DFT results

compound; space group; system; functional; remark; result
CdCsF2I; Pmmm; +0.5% biaxial strain in the (001) plane; PBE0@PBE; -; computed energy gap 3.92 eV
InO6PPb2; P4/mmm; -; DFT (LDA); doubtful; direction-averaged hole mass m_h (harmonic mean) 0.589 m₀
Pb4SeTe3; R3m; -; DFT-PBEsol; -; "Hill shear modulus 22.37 GPa; isotropic Young's modulus in the Voigt–Reuss–Hill (VRH) scheme 56.25 GPa; elastic modulus C11 70.22 GPa; elastic modulus C12 19.83 GPa; elastic modulus C13 29.36 GPa"
ClMgPV; P4/mmm; -1.5% biaxial strain in the (001) plane; DFT-PBE; -; "a-axis lattice constant 3.669 Å; unit cell dimension c 5.135 Å; crystal density 3.403 g/cm³; mean nearest-neighbor separation 2.567 Å; shortest bond length from Cl to its first coordination sphere 2.567 Å; maximum first-shell bond length around chlorine 2.595 Å"
Te5Tl2; I4/m; -; DFT-PBEsol; -; "crystal density 7.395 g/cm³; mean nearest-neighbor separation 2.923 Å; a-axis lattice constant 7.968 Å; unit cell dimension c 7.404 Å; ⟨d⟩ from the Tl site to its 4 NNs 2.908 Å"
CNbSiTa; R3m; -; PET-OMAD-S (machine-learned potential); -; lowest optical-branch frequency at the BZ center (negative for an imaginary mode) 129.8 1/cm
EuOs4Sb12; Im-3; +3% uniaxial strain along [111]; CHGNet 0.3.0 (machine-learned potential); -; volume 24.7 A^3/atom
NbSSe; P-6m2; P-6m2 order with 5% unlike pairs; DFT-PBE; doubtful; density of electronic states g(E) within roughly 0.4 eV on either side of the Fermi level 0.688 states/eV per atom
Cs3Mn2VO6; P-1; -; PBE+U; -; volume 20.3 A^3/atom
CdCs2O6Se2; R-3m; +1.5% biaxial strain in the (10-10) plane; HSE06@PBE; -; computed energy gap 5.57 eV
1T-HfSe2; P-3m1; -; PBE+D3(BJ); -; "elastic modulus C33 46.48 GPa; elastic modulus C44 14.43 GPa; ν (Hill average) 0.204"
CuO2Sn; -; sheet, +1% uniaxial strain along a shortest lattice vector; PBE+D3(BJ)+U; -; "E_strain 0.489 meV/atom; uniaxial stress (tension positive) 0.507 N/m"
HgZn2SeTe2; P3m1; -3.6% biaxial strain in the (0001) plane, other dimensions held; DFT-PBEsol; -; "E_strain 28.24 meV/atom; average of the two in-plane principal stresses (tension taken as positive) -4.702 GPa"
Cu3PS4; Pm; -; PET-OMAD-S (machine-learned potential); -; energy per atom referenced to the Pmn21 atomic arrangement 110.6 meV/atom
B20 CoSi; P213; +1% biaxial strain in the (001) plane; DFT (LDA); -; "E_strain 2.761 meV/atom; average of the two in-plane principal stresses (tension taken as positive) 4.285 GPa"
Ag3Co2Cu11; P3m1; -1.6% uniaxial strain along [0001]; DFT (LDA); -; magnetic moment 0.18 μB per atom